Computed values

1. Ta3Ag in Pm-3n: DFT-PBEsol (remark: without LO-TO splitting) top zone-centre optical mode 222 cm⁻¹
2. AgAl6 in C2/m: MACE-MPA-0 (machine-learned potential) (remark: without LO-TO splitting) top zone-centre optical mode 261 cm⁻¹
3. Al₂Ga₂N₃P in P3m1, no. 156, +0.8% biaxial strain in the (0001) plane: DFT-r2SCAN (remark: without LO-TO splitting) top zone-centre optical mode 742 cm⁻¹
4. B2 RuTi in Pm3̄m, no. 221, +2.25% shear strain between [001] and [110]: DFT-PBEsol (remark: without LO-TO splitting) top zone-centre optical mode 236 cm⁻¹
5. Ge₂NbO₈Sc in I4̄m2, no. 119: PET-OMat-S (machine-learned potential) (remark: without LO-TO splitting) top zone-centre optical mode 865 cm⁻¹
6. CGe₃Si₂SnTa in Cm, no. 8: PET-MAD-S 1.6 (machine-learned potential) (remark: without LO-TO splitting) top zone-centre optical mode 751 cm⁻¹
7. CaIr₄Y in F4̄3m, no. 216: DFT-r2SCAN (remark: without LO-TO splitting) top zone-centre optical mode 227 cm⁻¹
8. RhSn₂ in I4/mcm, no. 140, +3% biaxial strain in the (110) plane: DFT-r2SCAN (remark: without LO-TO splitting) top zone-centre optical mode 201 cm⁻¹